DFT results

| compound | symmetry | method | remark | result |
|---|---|---|---|---|
| LaFeGe3 | I4mm | r2SCAN | - | mean phonon frequency ⟨ω⟩ for La atoms 105 cm^-1; mean phonon frequency ⟨ω⟩ for Fe atoms 229 cm^-1; mean phonon frequency ⟨ω⟩ for Ge atoms 145 cm^-1 |
| BaFeTeO6 | P312 | r²SCAN+U | Force constants that were fitted to randomly displaced supercells do give a clearly imaginary mode, which these waves may have missed | mean phonon frequency ⟨ω⟩ for Ba atoms 91 cm^-1; mean phonon frequency ⟨ω⟩ for Fe atoms 295 cm^-1; mean phonon frequency ⟨ω⟩ for Te atoms 238 cm^-1; mean phonon frequency ⟨ω⟩ for O atoms 432 cm^-1 |
| Ba2Fe3O8 | P-1 | r²SCAN+U | - | mean phonon frequency ⟨ω⟩ for Ba atoms 100 cm^-1; mean phonon frequency ⟨ω⟩ for Fe atoms 290 cm^-1; mean phonon frequency ⟨ω⟩ for O atoms 402 cm^-1 |
| PbSb2O6-type SrSb2O6 | - | r2SCAN | - | mean phonon frequency ⟨ω⟩ for Sr atoms 127 cm^-1; mean phonon frequency ⟨ω⟩ for Sb atoms 240 cm^-1; mean phonon frequency ⟨ω⟩ for O atoms 465 cm^-1 |
| Cu2HgGeSeS3 | Cm | r2SCAN | - | mean phonon frequency ⟨ω⟩ for Cu atoms 113 cm^-1; mean phonon frequency ⟨ω⟩ for Hg atoms 57 cm^-1; mean phonon frequency ⟨ω⟩ for Ge atoms 197 cm^-1; mean phonon frequency ⟨ω⟩ for Se atoms 158 cm^-1; mean phonon frequency ⟨ω⟩ for S atoms 261 cm^-1 |
| Ba2SiSe4 | P21/m | r²SCAN+rVV10 | - | mean phonon frequency ⟨ω⟩ for Ba atoms 79 cm^-1; mean phonon frequency ⟨ω⟩ for Si atoms 373 cm^-1; mean phonon frequency ⟨ω⟩ for Se atoms 129 cm^-1 |
| BaTaF7 | Pa-3 | r2SCAN | - | mean phonon frequency ⟨ω⟩ for Ba atoms 92 cm^-1; mean phonon frequency ⟨ω⟩ for Ta atoms 195 cm^-1; mean phonon frequency ⟨ω⟩ for F atoms 323 cm^-1 |
| Ba5Ru2O10 | C2221 | r2SCAN | - | mean phonon frequency ⟨ω⟩ for Ba atoms 98 cm^-1; mean phonon frequency ⟨ω⟩ for Ru atoms 253 cm^-1; mean phonon frequency ⟨ω⟩ for O atoms 363 cm^-1 |
| AgNiF3 | R-3c | r²SCAN+U | - | mean phonon frequency ⟨ω⟩ for Ag atoms 80 cm^-1; mean phonon frequency ⟨ω⟩ for Ni atoms 235 cm^-1; mean phonon frequency ⟨ω⟩ for F atoms 268 cm^-1 |
| Eu2TiO5 | Pnma | r2SCAN | - | mean phonon frequency ⟨ω⟩ for Eu atoms 136 cm^-1; mean phonon frequency ⟨ω⟩ for Ti atoms 354 cm^-1; mean phonon frequency ⟨ω⟩ for O atoms 401 cm^-1 |
| Pt2In14Ga3O8F15 | R-3 | r2SCAN | - | mean phonon frequency ⟨ω⟩ for Pt atoms 150 cm^-1; mean phonon frequency ⟨ω⟩ for In atoms 131 cm^-1; mean phonon frequency ⟨ω⟩ for Ga atoms 251 cm^-1; mean phonon frequency ⟨ω⟩ for O atoms 424 cm^-1; mean phonon frequency ⟨ω⟩ for F atoms 261 cm^-1 |
| La3MnAlSe7 | P63 | r²SCAN+rVV10 | - | mean phonon frequency ⟨ω⟩ for La atoms 102 cm^-1; mean phonon frequency ⟨ω⟩ for Mn atoms 134 cm^-1; mean phonon frequency ⟨ω⟩ for Al atoms 320 cm^-1; mean phonon frequency ⟨ω⟩ for Se atoms 136 cm^-1 |